Relaxed structures from a DFT study of B on Ga's site at the threading screw (c-type) dislocation in GaN (P63mc)

They can include metastable forms and reference structures, such as a clean host or a free molecule. Learned potentials proposed many of the starting structures, and made any amorphous part.

The defect in the dipole's cell (BGa335N336, charge +1, net moment 1 μB), relaxed in r2SCAN:
672
Lattice="17.5781 -19.2567 2.5678 20.6375 19.2567 -2.5087 0 0 10.3674" pbc="T T T"
N 15.377 13.314 -1.401
N 16.964 10.544 -1.343
N 23.313 10.561 -1.298
N 24.897 13.326 -1.288
N 20.137 10.556 -1.242
N 18.543 13.32 -1.189
N 21.722 13.325 -1.158
N 23.294 16.092 -0.987
Ga 13.75 8.704 -0.924
Ga 26.516 8.733 -0.873
N 20.117 16.086 -0.943
Ga 15.344 11.462 -0.809
Ga 15.342 5.954 -0.663
Ga 24.912 5.988 -0.661
Ga 16.938 8.71 -0.687
Ga 23.325 8.729 -0.66
Ga 24.924 11.477 -0.726
Ga 20.131 8.721 -0.596
Ga 18.533 11.465 -0.619
Ga 21.73 11.471 -0.594
Ga 16.932 14.213 -0.571
Ga 18.536 5.968 -0.51
Ga 21.726 5.98 -0.507
Ga 20.128 14.213 -0.458
Ga 23.323 14.221 -0.506
N 4.256 3.241 -0.253
Ga 16.948 3.215 -0.329
Ga 20.134 3.226 -0.277
Ga 23.307 3.241 -0.337
Ga 18.52 16.953 -0.231
Ga 21.708 16.963 -0.22
Ga 12.197 0.462 0.017
Ga 15.381 0.467 -0.012
Ga 18.562 0.47 0.001
Ga 21.735 0.48 0.011
Ga 24.891 0.506 -0.009
N 32.825 3.227 -0.005
N 7.501 3.232 0.054
N 9.265 0.388 0.232
Ga 2.645 2.288 0.233
Ga 23.376 -2.27 0.373
Ga 5.836 2.287 0.351
Ga 34.481 2.253 0.396
N 28.274 -3.154 0.46
Ga 13.822 -2.285 0.478
N 9.056 5.954 0.495
N 31.226 5.955 0.507
Ga 26.565 -2.267 0.597
N 10.622 8.709 0.686
Ga 24.976 -5.025 0.77
N 8.948 -3.15 0.776
Ga 31.285 2.465 0.782
N 10.742 3.217 0.802
N 29.54 3.239 0.773
N 29.657 8.724 0.753
N 7.431 -5.931 0.924
Ga 12.242 -5.026 0.908
Ga 10.633 -2.245 0.937
Ga 9.055 2.385 0.868
Ga 7.399 5.033 0.867
Ga 32.897 5.049 0.87
N 12.223 5.949 0.965
N 28.056 5.973 0.964
N 13.793 8.705 1.031
Ga 10.652 -7.774 1.147
Ga 26.57 -7.781 1.067
N 31.372 -3.147 1.124
Ga 8.989 7.781 1.141
N 26.483 8.732 1.082
N 15.389 11.454 1.146
Ga 28.156 -4.999 1.163
N 24.899 11.496 1.229
N 5.815 -3.168 1.317
N 15.371 5.926 1.294
N 24.9 5.955 1.293
N 16.963 8.696 1.267
N 23.312 8.721 1.294
N 18.551 11.473 1.334
Ga 29.74 -7.784 1.433
Ga 9.064 -4.987 1.365
N 13.799 3.14 1.434
N 26.484 3.171 1.364
Ga 10.585 5.026 1.384
Ga 29.699 5.081 1.4
N 18.549 5.939 1.445
N 21.726 5.95 1.447
N 20.136 8.712 1.358
N 21.725 11.482 1.359
N 16.972 14.239 1.383
N 23.309 14.252 1.449
Ga 7.479 -7.773 1.506
N 34.516 -3.162 1.524
Ga 29.737 -2.195 1.512
Ga 12.165 7.79 1.529
N 20.137 14.239 1.496
N 16.968 3.169 1.628
N 23.324 3.184 1.619
Ga 28.109 7.82 1.572
Ga 13.757 10.542 1.637
Ga 31.325 -5.023 1.663
N 7.165 -0.374 1.661
N 28.26 0.364 1.699
N 20.147 3.182 1.678
Ga 26.521 10.571 1.726
N 18.548 16.994 1.722
N 21.714 17.001 1.734
Ga 5.878 -5.033 1.788
N 4.168 -0.393 1.807
N 32.86 -0.363 1.839
Ga 26.516 5.058 1.844
Ga 15.345 7.787 1.834
Ga 15.365 13.266 1.832
Ga 7.399 -2.254 1.889
N 1.027 -0.411 1.859
N 36.067 -0.412 1.94
N 15.41 0.396 1.944
N 24.968 0.413 1.946
Ga 28.094 2.284 1.903
Ga 13.751 5.03 1.863
Ga 24.925 7.814 1.861
Ga 16.947 10.535 1.888
Ga 23.331 10.562 1.932
Ga 24.929 13.319 1.941
N 29.58 -0.26 2.006
N 12.249 0.29 1.972
N 18.583 0.42 1.957
N 21.767 0.426 1.967
Ga 12.229 2.22 2.049
Ga 18.54 7.796 1.996
Ga 21.732 7.809 2.005
Ga 20.136 10.552 1.988
Ga 18.539 13.295 2.04
Ga 32.9 -2.286 2.147
Ga 16.945 5.045 2.094
Ga 23.327 5.062 2.092
Ga 21.733 13.304 2.071
Ga 4.253 -2.281 2.19
N 2.628 2.35 2.188
Ga 20.137 5.055 2.163
Ga 23.325 16.057 2.24
N 15.409 -16.027 2.318
N 18.621 -16.022 2.253
N 17.012 -2.338 2.273
N 20.203 -2.327 2.255
N 23.406 -2.326 2.331
Ga 8.807 0.344 2.306
Ga 15.376 2.289 2.313
Ga 24.919 2.311 2.292
N 5.812 2.379 2.3
Ga 20.13 16.041 2.286
N 13.834 -2.363 2.43
Ga 18.555 2.301 2.394
Ga 21.737 2.309 2.396
N 34.455 2.336 2.354
N 17.008 -13.289 2.505
N 20.218 -13.284 2.508
N 18.61 -5.073 2.479
N 21.808 -5.065 2.524
N 18.611 -10.55 2.604
N 17.009 -7.816 2.627
N 20.212 -7.809 2.61
N 15.415 -5.084 2.581
N 26.637 -2.365 2.568
Ga 2.608 0.461 2.592
Ga 5.722 0.474 2.583
N 13.799 -13.29 2.654
N 23.43 -13.288 2.685
N 15.405 -10.556 2.685
N 21.818 -10.547 2.678
N 23.412 -7.803 2.745
N 25.004 -5.058 2.724
Ga 13.842 -0.46 2.748
Ga 16.998 -0.454 2.695
Ga 26.544 -0.463 2.722
Ga 20.171 -0.447 2.697
Ga 23.353 -0.439 2.723
Ga 34.478 0.433 2.702
Ga 31.37 0.549 2.673
Ga 37.664 0.451 2.676
N 31.259 2.439 2.711
Ga 17.033 -16.976 2.809
N 13.811 -7.821 2.797
N 8.97 2.271 2.824
N 7.427 5.062 2.82
N 32.859 5.081 2.82
N 25.019 -10.55 2.907
N 12.2 -10.545 2.919
N 12.231 -5.095 2.86
N 10.678 -2.424 2.897
N 26.602 -7.8 3.022
Ga 18.608 -3.204 2.972
Ga 21.792 -3.195 3.005
Ga 4.212 3.213 2.974
Ga 15.431 -14.226 3.131
Ga 18.617 -14.221 3.06
Ga 21.801 -14.22 3.144
N 10.61 -7.777 3.105
N 28.198 -5.072 3.118
Ga 15.439 -3.212 3.063
Ga 10.716 -0.537 3.105
N 9.035 7.771 3.099
Ga 17.022 -11.471 3.238
Ga 20.206 -11.466 3.236
Ga 17.024 -5.964 3.2
Ga 20.203 -5.955 3.175
Ga 24.984 -3.181 3.174
Ga 15.432 -8.721 3.342
Ga 18.614 -8.714 3.253
Ga 21.796 -8.709 3.315
Ga 23.384 -5.949 3.299
N 9.011 -4.995 3.326
Ga 7.384 3.181 3.267
Ga 32.926 3.211 3.266
N 10.631 4.974 3.346
N 29.64 5.03 3.343
Ga 13.836 -11.466 3.394
Ga 23.388 -11.468 3.395
N 29.787 -7.792 3.391
Ga 13.852 -5.977 3.383
Ga 12.301 -3.243 3.362
Ga 24.975 -8.713 3.527
N 7.434 -7.759 3.464
N 29.913 -2.48 3.462
N 12.207 7.758 3.487
N 28.07 7.792 3.527
Ga 12.241 -8.706 3.576
Ga 26.554 -5.958 3.588
N 31.415 -5.072 3.615
N 13.792 10.539 3.593
Ga 10.655 -11.462 3.7
Ga 10.656 -5.935 3.729
N 5.846 -4.983 3.746
Ga 28.179 -3.251 3.676
Ga 8.984 5.928 3.719
Ga 31.307 5.949 3.735
N 26.488 10.562 3.682
N 7.43 -2.174 3.848
N 27.974 2.282 3.844
N 13.797 4.989 3.821
N 26.464 5.047 3.796
N 15.377 7.77 3.79
N 24.895 7.803 3.815
N 16.962 10.546 3.842
N 15.373 13.319 3.786
Ga 9.065 -8.694 3.912
Ga 28.152 -8.711 3.857
N 18.55 7.786 3.949
Ga 10.575 8.703 3.913
N 20.134 10.56 3.942
N 23.311 10.563 3.886
N 24.896 13.327 3.897
Ga 29.749 -5.964 4.016
Ga 9.081 -3.167 3.98
N 12.243 2.177 3.994
Ga 10.568 3.141 3.995
Ga 29.659 3.212 3.974
N 16.965 5.016 4.049
N 23.303 5.042 4.045
N 21.722 7.799 3.958
Ga 29.707 8.72 3.982
N 18.536 13.33 3.995
N 21.719 13.326 4.026
N 4.256 -2.234 4.146
N 32.984 -2.24 4.102
Ga 29.7 -0.701 4.084
N 20.136 5.031 4.116
Ga 7.479 -5.931 4.151
N 24.87 2.285 4.242
Ga 12.155 5.936 4.192
Ga 28.105 5.977 4.198
N 20.112 16.088 4.242
N 23.293 16.092 4.196
N 15.381 2.248 4.267
N 18.554 2.267 4.348
N 21.721 2.277 4.349
Ga 13.75 8.706 4.259
Ga 26.519 8.731 4.312
Ga 31.392 -3.293 4.373
Ga 15.342 11.466 4.377
Ga 5.899 -3.177 4.542
N 2.648 0.5 4.544
N 5.852 0.535 4.516
Ga 15.342 5.955 4.521
Ga 24.914 5.992 4.523
Ga 16.937 8.712 4.497
Ga 23.324 8.731 4.524
Ga 24.924 11.477 4.458
N 16.971 -0.492 4.65
N 31.29 0.375 4.639
N 37.674 0.49 4.629
Ga 26.489 3.266 4.594
Ga 20.13 8.724 4.587
Ga 18.53 11.471 4.563
Ga 21.728 11.473 4.59
Ga 16.924 14.233 4.606
Ga 34.516 -3.216 4.749
N 13.774 -0.51 4.705
N 20.146 -0.483 4.65
N 23.293 -0.48 4.674
N 26.354 -0.497 4.67
N 34.478 0.47 4.67
Ga 13.741 3.202 4.656
Ga 18.535 5.969 4.674
Ga 21.725 5.983 4.676
Ga 20.125 14.215 4.727
Ga 23.322 14.221 4.678
N 17.018 -16.921 4.764
Ga 27.95 0.51 4.837
Ga 23.311 3.247 4.845
N 18.593 -3.229 4.927
Ga 7.509 -0.404 4.9
N 4.257 3.242 4.931
Ga 16.947 3.216 4.854
Ga 20.133 3.229 4.906
N 18.61 -14.176 5.014
N 15.389 -3.236 5.019
N 21.793 -3.225 4.961
Ga 4.263 -0.45 5.04
Ga 18.516 16.958 4.952
Ga 21.708 16.963 4.963
N 15.41 -14.183 5.085
N 21.807 -14.166 5.097
N 20.207 -5.966 5.129
N 24.997 -3.224 5.132
Ga 1.063 -0.463 5.086
Ga 32.876 -0.491 5.138
N 10.465 -0.407 5.085
N 17.008 -11.445 5.191
N 20.211 -11.439 5.189
N 18.609 -8.706 5.206
N 17.002 -5.971 5.154
Ga 36.091 -0.479 5.152
Ga 12.196 0.462 5.201
Ga 15.379 0.468 5.172
Ga 18.556 0.471 5.185
Ga 21.718 0.484 5.193
Ga 24.852 0.511 5.163
N 7.501 3.232 5.238
N 32.836 3.189 5.194
N 13.808 -11.446 5.349
N 23.414 -11.448 5.35
N 15.404 -8.709 5.296
N 21.814 -8.705 5.269
N 13.794 -5.968 5.339
N 23.412 -5.967 5.255
N 12.165 -3.21 5.326
N 9.265 0.388 5.416
Ga 2.646 2.288 5.416
Ga 15.437 -16.062 5.536
Ga 18.616 -16.05 5.481
N 12.199 -8.708 5.532
N 25.015 -8.718 5.484
N 26.611 -5.963 5.548
Ga 17 -2.285 5.502
Ga 20.183 -2.281 5.482
Ga 5.836 2.287 5.534
N 28.208 -3.199 5.627
Ga 23.364 -2.268 5.555
Ga 34.491 2.262 5.588
Ga 17.022 -13.303 5.733
Ga 20.202 -13.296 5.737
N 10.61 -11.47 5.656
N 10.59 -5.94 5.689
Ga 18.606 -5.037 5.709
Ga 13.821 -2.284 5.662
N 31.24 5.948 5.689
N 9.056 5.955 5.679
Ga 18.612 -10.545 5.834
N 28.2 -8.721 5.815
Ga 20.203 -7.79 5.84
Ga 15.423 -5.04 5.811
Ga 21.79 -5.033 5.753
Ga 26.536 -2.248 5.772
Ga 31.338 2.057 5.823
Ga 13.848 -13.299 5.894
Ga 23.383 -13.301 5.912
Ga 15.429 -10.548 5.917
Ga 21.796 -10.544 5.907
N 9.021 -8.706 5.868
Ga 17.018 -7.793 5.858
N 29.679 3.136 5.932
N 10.622 8.712 5.87
N 29.664 8.718 5.938
Ga 13.834 -7.793 6.027
Ga 23.388 -7.79 5.974
N 29.79 -5.941 5.975
Ga 24.969 -5.027 5.951
N 8.947 -3.15 5.96
N 10.742 3.217 5.986
Ga 32.88 4.987 6.037
Ga 24.981 -10.554 6.136
Ga 12.244 -10.546 6.148
N 7.43 -5.93 6.108
Ga 12.242 -5.025 6.092
Ga 10.633 -2.245 6.12
Ga 9.055 2.386 6.052
Ga 7.4 5.034 6.051
N 12.223 5.951 6.149
N 28.089 5.937 6.152
N 13.792 8.708 6.215
Ga 10.652 -7.772 6.332
Ga 26.564 -7.788 6.252
N 31.375 -3.135 6.306
Ga 8.989 7.783 6.325
N 26.494 8.719 6.267
N 15.386 11.46 6.33
Ga 28.133 -5.017 6.354
N 24.903 11.491 6.413
Ga 9.064 -4.986 6.549
N 5.815 -3.167 6.501
N 26.513 3.167 6.547
Ga 29.74 4.982 6.524
N 15.371 5.927 6.478
N 24.91 5.95 6.478
N 16.962 8.698 6.451
N 20.138 8.709 6.541
N 23.317 8.718 6.478
N 18.554 11.467 6.516
N 21.727 11.479 6.543
Ga 29.739 -7.783 6.616
Ga 29.682 -2.266 6.633
N 13.799 3.14 6.617
Ga 10.585 5.027 6.568
N 18.549 5.939 6.629
N 21.729 5.95 6.631
N 16.981 14.222 6.558
N 23.312 14.25 6.632
Ga 7.479 -7.772 6.69
N 34.491 -3.127 6.707
Ga 12.164 7.792 6.712
Ga 28.123 7.793 6.744
N 20.14 14.237 6.68
N 7.165 -0.374 6.845
N 28.14 0.367 6.813
N 16.968 3.17 6.811
N 23.329 3.186 6.801
Ga 13.754 10.545 6.821
Ga 31.323 -5.016 6.852
N 20.148 3.183 6.862
Ga 26.526 10.562 6.908
N 18.553 16.993 6.905
N 21.718 17.001 6.917
Ga 5.877 -5.032 6.972
N 1.031 -0.411 7.041
N 4.17 -0.393 6.99
Ga 28.162 2.306 7.048
Ga 13.751 5.031 7.047
Ga 26.532 5.051 7.022
Ga 15.344 7.789 7.018
Ga 24.931 7.81 7.043
Ga 15.36 13.276 7.013
Ga 7.399 -2.254 7.073
N 36.078 -0.41 7.112
N 29.281 -0.325 7.122
N 15.409 0.396 7.128
N 18.579 0.42 7.141
N 24.937 0.421 7.129
Ga 16.945 10.537 7.071
Ga 23.334 10.56 7.115
Ga 24.931 13.316 7.124
N 32.801 -0.26 7.195
N 12.249 0.29 7.156
N 21.756 0.429 7.151
Ga 12.229 2.22 7.233
Ga 18.54 7.797 7.179
Ga 21.735 7.808 7.189
Ga 20.138 10.549 7.172
Ga 18.545 13.285 7.223
Ga 16.945 5.046 7.278
Ga 20.138 5.055 7.347
Ga 23.332 5.062 7.275
Ga 21.736 13.302 7.255
N 18.623 -16.023 7.435
Ga 4.252 -2.281 7.373
N 20.2 -2.326 7.439
Ga 32.881 -2.233 7.366
N 2.635 2.35 7.372
Ga 23.328 16.055 7.423
N 15.418 -16.033 7.49
N 17.011 -2.338 7.457
N 23.399 -2.322 7.515
Ga 8.807 0.344 7.489
Ga 15.376 2.289 7.497
Ga 24.931 2.318 7.465
N 5.815 2.379 7.483
N 34.52 2.356 7.541
Ga 20.136 16.04 7.468
N 13.833 -2.363 7.614
Ga 18.555 2.302 7.578
Ga 21.74 2.311 7.579
N 17.008 -13.292 7.688
N 20.218 -13.284 7.692
N 18.609 -5.074 7.663
N 21.807 -5.065 7.708
N 26.623 -2.332 7.749
N 31.541 1.986 7.691
N 13.793 -13.305 7.85
N 18.61 -10.551 7.787
N 17.008 -7.818 7.812
N 20.212 -7.809 7.794
N 15.415 -5.084 7.765
Ga 2.612 0.461 7.775
Ga 5.723 0.474 7.767
N 23.431 -13.287 7.869
N 15.402 -10.56 7.871
N 21.818 -10.546 7.861
N 23.413 -7.801 7.929
N 25.005 -5.053 7.906
Ga 13.842 -0.46 7.933
Ga 16.997 -0.454 7.879
Ga 26.462 -0.45 7.948
Ga 20.165 -0.447 7.882
Ga 23.333 -0.436 7.909
Ga 34.541 0.468 7.899
Ga 37.675 0.454 7.858
Ga 17.036 -16.976 7.991
N 13.811 -7.823 7.981
N 12.231 -5.096 8.044
N 8.971 2.271 8.008
N 32.832 5.026 7.999
N 7.428 5.063 8.004
N 12.2 -10.549 8.104
N 25.02 -10.546 8.092
N 10.678 -2.425 8.08
B 31.904 0.663 8.097
Ga 18.617 -14.222 8.244
N 26.605 -7.788 8.208
Ga 15.439 -3.213 8.247
Ga 18.607 -3.205 8.156
Ga 21.789 -3.195 8.189
Ga 4.216 3.214 8.158
Ga 15.43 -14.232 8.314
Ga 21.801 -14.219 8.327
N 10.611 -7.779 8.289
N 28.199 -5.031 8.315
Ga 10.716 -0.537 8.288
N 9.036 7.771 8.283
Ga 17.021 -11.473 8.421
Ga 20.206 -11.466 8.42
Ga 18.614 -8.715 8.436
Ga 17.023 -5.965 8.384
Ga 20.203 -5.955 8.359
Ga 24.983 -3.179 8.353
Ga 32.899 3.144 8.381
Ga 15.43 -8.725 8.526
Ga 21.797 -8.708 8.499
Ga 23.385 -5.946 8.483
N 9.011 -4.997 8.51
Ga 12.3 -3.243 8.546
Ga 7.385 3.182 8.451
N 10.631 4.974 8.53
N 29.64 5.006 8.498
Ga 13.831 -11.48 8.578
Ga 23.389 -11.466 8.579
N 7.437 -7.762 8.648
N 29.785 -7.785 8.573
Ga 13.851 -5.979 8.567
N 29.913 -2.395 8.589
Ga 24.977 -8.708 8.711
N 12.207 7.758 8.67
N 28.07 7.793 8.702
Ga 12.241 -8.711 8.759
Ga 26.559 -5.941 8.775
N 31.402 -5.052 8.802
N 13.792 10.536 8.777
Ga 10.658 -11.478 8.884
Ga 10.656 -5.938 8.913
N 5.847 -4.985 8.93
Ga 28.204 -3.193 8.867
Ga 8.984 5.929 8.903
Ga 31.302 5.927 8.914
N 26.489 10.561 8.863
Ga 28.152 -8.707 9.041
N 7.431 -2.174 9.031
Ga 29.877 -0.53 9.049
N 27.932 2.225 9.004
N 13.797 4.989 9.004
N 26.466 5.032 8.982
N 15.377 7.769 8.973
N 24.897 7.799 8.998
Ga 9.067 -8.7 9.095
N 18.551 7.784 9.132
N 21.724 7.796 9.142
Ga 10.575 8.704 9.097
Ga 29.745 -5.957 9.198
Ga 9.081 -3.168 9.164
N 12.244 2.177 9.178
Ga 10.568 3.14 9.179
N 16.966 5.015 9.232
N 23.304 5.037 9.229
Ga 29.708 8.716 9.164
Ga 7.48 -5.933 9.334
N 33.009 -2.301 9.293
N 4.258 -2.235 9.329
Ga 29.42 3.311 9.27
N 20.137 5.029 9.3
N 24.858 2.271 9.418
Ga 12.156 5.936 9.376
Ga 28.085 5.997 9.379
N 31.522 0.349 9.475
N 15.382 2.247 9.451
N 18.555 2.265 9.532
N 21.72 2.273 9.532
Ga 31.362 -3.265 9.55
Ga 5.9 -3.178 9.726
N 2.652 0.501 9.727
N 5.853 0.535 9.699
N 16.975 -0.492 9.834
N 20.157 -0.483 9.836
N 34.53 0.483 9.848
N 37.687 0.491 9.812
Ga 13.742 3.202 9.84
Ga 26.459 3.242 9.78
N 17.036 -16.918 9.948
Ga 34.54 -3.251 9.933
N 13.775 -0.511 9.889
N 23.323 -0.48 9.861
N 26.444 -0.477 9.892
N 18.596 -3.229 10.111
N 21.802 -3.223 10.146
Ga 7.51 -0.404 10.084
Ga 28.093 0.452 10.099
N 18.612 -14.174 10.198
N 15.39 -3.236 10.203
Ga 32.954 -0.556 10.25
Ga 4.266 -0.451 10.224
N 15.417 -14.178 10.269
N 21.809 -14.165 10.281
N 17.002 -5.972 10.338
N 20.21 -5.965 10.313
N 25.016 -3.219 10.314
Ga 1.071 -0.464 10.271
Ga 36.113 -0.48 10.349
N 10.465 -0.408 10.269
N 17.009 -11.442 10.374
N 20.212 -11.437 10.373
N 18.61 -8.704 10.389
N 23.418 -5.963 10.439
N 13.799 -11.464 10.533
N 23.416 -11.446 10.533
N 15.401 -8.715 10.48
N 21.816 -8.703 10.453
N 13.794 -5.971 10.523
N 12.165 -3.211 10.51
Ga 15.465 -16.05 10.728
Ga 18.626 -16.048 10.665
N 12.197 -8.715 10.717
N 25.02 -8.712 10.668
N 26.624 -5.948 10.733
Ga 17.002 -2.286 10.686
Ga 20.188 -2.281 10.666
N 10.608 -11.489 10.843
Ga 17.024 -13.298 10.918
Ga 20.204 -13.294 10.921
N 10.591 -5.942 10.872
Ga 18.607 -5.038 10.892
Ga 21.794 -5.032 10.937
Ga 18.612 -10.543 11.018
N 28.202 -8.721 10.998
Ga 17.017 -7.796 11.041
Ga 20.204 -7.789 11.024
Ga 15.423 -5.042 10.995
Ga 13.832 -13.325 11.062
Ga 23.384 -13.299 11.096
Ga 15.423 -10.556 11.098
Ga 21.797 -10.542 11.091
N 9.022 -8.71 11.052
Ga 13.832 -7.797 11.21
Ga 23.39 -7.788 11.158
N 29.797 -5.947 11.155
Ga 12.241 -10.555 11.33
Ga 24.983 -10.551 11.319
